[HSE06 hybrid DFT] ordered MgPbTe0.5S0.5Se [P-1] (remark: doubtful): conduction-band effective mass = 0.37 m0
[r2SCAN meta-GGA] ordered Mg0.25Zn0.75Se [P-43m], Sb atom occupying a Se lattice site (SbSe), site fraction 1/16: substitution energy E_sub = 3.07 eV